CH3CH2O(ads) on Ir(111) with an initial EtCp coverage of 1.9 per nm², 1.61 nm² cell / RPBE//rev-vdW-DF2 (remark: the same calculation in rev-vdW-DF2 missed its lab check on clean surfaces) / ΔE_form with CH4, H2O and H2 gases as the energy reference 2.82 eV